[DFT-PBEsol] MgBi2O6 (space group P42/mnm), (001) surface, 19.6 Å film: surface energy = 1.65 J m⁻²